DFT results

When a free-standing (10-10) film of 12 cation layers cut from α (corundum, R-3c) Al2O3 (indexed on a 4.8 × 4.8 × 13.0 Å cell, with 3 H2O taken up on each face per 62 Å² cell) is calculated with r²SCAN+rVV10 (remark: not checked against measurements), the separation of cation layers 1 and 2 (layer 1 outermost, mean of the two faces) is 1.421 angstrom, the separation of cation layers 2 and 3 (layer 1 outermost, mean of the two faces) is 1.383 angstrom, the separation of cation layers 3 and 4 (layer 1 outermost, mean of the two faces) is 1.371 angstrom, the separation of cation layers 4 and 5 (layer 1 outermost, mean of the two faces) is 1.370 angstrom, the separation of cation layers 5 and 6 (layer 1 outermost, mean of the two faces) is 1.372 angstrom and the separation of cation layers 6 and 7 (layer 1 outermost, mean of the two faces) is 1.372 angstrom.
We ran r²SCAN+rVV10 on a free-standing (101) slab of tetragonal (P42/nmc) HfO2 with 6 cation layers (indices based on a 3.6 × 3.6 × 5.2 Å unit cell, bare surfaces) (remark: not checked against measurements) and found that its separation of cation layers 1 and 2 (layer 1 outermost, mean of the two faces) is 2.876 angstrom, its separation of cation layers 2 and 3 (layer 1 outermost, mean of the two faces) is 2.924 angstrom and its separation of cation layers 3 and 4 (layer 1 outermost, mean of the two faces) is 2.925 angstrom.
We ran r²SCAN+rVV10 on an isolated slab with 4 metal-atom layers built from bulk ferroelectric Pca21 ZrO2 in the (001) orientation (2 × (2 F in place of one O) on each side of the 27 Å² cell, polar c-axis, sides named by the as-cut polarization direction) (remark: not checked against measurements; the film left that phase as it relaxed, and what it became depends on the search) and found that its interplanar spacing of cation planes 1 and 2, indexed from the surface the polarization points toward is 2.822 angstrom, its interplanar spacing of cation planes 2 and 3, indexed from the surface the polarization points toward is 2.349 angstrom and its interplanar spacing of cation planes 3 and 4, indexed from the surface the polarization points toward is 2.823 angstrom.
When a free-standing (10-10) film of 6 cation layers cut from wurtzite (P63mc) ZnO (2×1 cell, with 1 × (3 O replaced by 2 N) on each face per 34 Å² cell) is calculated with r²SCAN+rVV10 (remark: not checked against measurements), the separation of cation layers 1 and 2 (layer 1 outermost, mean of the two faces) is 2.628 angstrom, the separation of cation layers 2 and 3 (layer 1 outermost, mean of the two faces) is 2.821 angstrom and the separation of cation layers 3 and 4 (layer 1 outermost, mean of the two faces) is 2.803 angstrom.
When an unsupported (10-10) nanosheet of 2 cation layers taken from the wurtzite polymorph of GaN (P6_3mc) (no adsorbates) is calculated with r²SCAN+rVV10 (remark: not checked against measurements; the film left that phase as it relaxed, and what it became depends on the search), the separation of cation layers 1 and 2 (layer 1 outermost, mean of the two faces) is 2.620 angstrom.
We ran r²SCAN+rVV10 on an isolated slab with 8 metal-atom layers built from bulk ferroelectric Pca21 Hf0.5Zr0.5O2 in the (110) orientation (polar axis along c, alternating Hf and Zr planes, 3 HCl adsorbed per 37 Å² surface cell on each side) (remark: not checked against measurements) and found that its separation of cation layers 1 and 2 (layer 1 outermost, mean of the two faces) is 1.695 angstrom, its separation of cation layers 2 and 3 (layer 1 outermost, mean of the two faces) is 1.993 angstrom, its separation of cation layers 3 and 4 (layer 1 outermost, mean of the two faces) is 1.637 angstrom and its separation of cation layers 4 and 5 (layer 1 outermost, mean of the two faces) is 2.025 angstrom.
When an unsupported slab model of β-Ga2O3(001) built from 6 cation layers of the C2/m crystal (indexed on a 12.2 × 3.0 × 5.8 Å cell, 2×1 cell, with 2 × (O replaced by 2 F) on each face per 37 Å² cell) is calculated with r²SCAN+rVV10 (remark: not checked against measurements), the separation of cation layers 1 and 2 (layer 1 outermost, mean of the two faces) is 2.716 angstrom, the separation of cation layers 2 and 3 (layer 1 outermost, mean of the two faces) is 2.933 angstrom and the separation of cation layers 3 and 4 (layer 1 outermost, mean of the two faces) is 2.712 angstrom.
When an unsupported (100) nanosheet of 6 cation layers taken from cubic rock-salt MgO (Fm-3m) (no adsorbates) is calculated with r²SCAN+rVV10 (remark: not checked against measurements), the separation of cation layers 1 and 2 (layer 1 outermost, mean of the two faces) is 2.071 angstrom, the separation of cation layers 2 and 3 (layer 1 outermost, mean of the two faces) is 2.097 angstrom and the separation of cation layers 3 and 4 (layer 1 outermost, mean of the two faces) is 2.092 angstrom.